Simulation summary

Task: estimate the ωB97X-D3(BJ) result for gaseous Mo(PF3)2⁺ (sextet, cation of: bis(trifluorophosphine)molybdenum) (remark: a ground state's spin is unsure).
Answer: Mo-P distance (center to ligand) 2.582 Å and P-Mo-P angle 179 degrees

Task: estimate the ωB97X-D3(BJ) result for gaseous Mo(PF3)3 (name: tris(trifluorophosphine)molybdenum).
Answer: Mo-P distance (center to ligand) 2.190 Å and P-Mo-P angle 88 degrees